* fluorinated monoclinic HfO2(-111), with 18.3 F per nm², reaction Hf* + 4 F* + 3 CH3OH(g) → Hf vacancy + HfF(OCH3)3(g) + 3 HF(g) at a top Hf atom (originally bonded to 6 F; already out on the surface, 6.3 Å from its lattice site), in a rebuilt form of the surface, 1.31 nm² cell: r2SCAN+rVV10 (remark: this method missed its lab check on which materials etch; the surface has many rebuilt forms, and lower ones may exist; the surface is metastable, as it has a lower form) total reaction energy per atom removed 3.91 eV
* gas-phase dissociation Pd(NH2)(hfac)⁺ → Pd(hfac)⁺ + NH2, hfac: hexafluoroacetylacetonato: ωB97M-V//ωB97X-D3(BJ) (remark: not checked against measurements) energy of dissociation at 0 K 2.42 eV
* O vacancy near the interface of La-doped HfO2/SiO2 on Si(001), 4.8 Å into the amorphous HfO2 from interface 2, the first interface of SiO2 with HfO2, total charge 0, reaction: the O vacancy + H2 → 2 H on its cations: RPBE + transition-state theory with a kT/h prefactor (remark: one path at one site in one model; the reactants have a lower arrangement; not checked against measurements) log10 kf (kf in s⁻¹, ZPE-corrected) at 125 °C 10.4, log10 kf (kf in s⁻¹, ZPE-corrected) at 400 °C 11.6
* monoclinic hafnium oxide [P21/c], defect pair of a Ta-for-Hf substitution and interstitial H, total spin moment of 0 μB in the +2 charge state and 1 μB in the +1 charge state, with a metastable structure in the +1 charge state: HISS (remark: one charge is never the lowest (negative U); the pair isn't bound at some charges; such values missed their lab check) relaxation energy in charge state +2, from the equilibrium geometry of charge state +1 0.98 eV, dimensionless Huang–Rhys coupling constant S for the defect relaxing in charge state +2 from its charge +1 geometry 15, effective harmonic phonon energy of the q = +2 potential energy curve in the +2/+1 configuration coordinate diagram 60 meV, relaxation energy in charge state +1, from the equilibrium geometry of charge state +2 0.96 eV, dimensionless Huang–Rhys coupling constant S for the defect relaxing in charge state +1 from its charge +2 geometry 15, effective harmonic phonon energy of the q = +1 potential energy curve in the +2/+1 configuration coordinate diagram 58 meV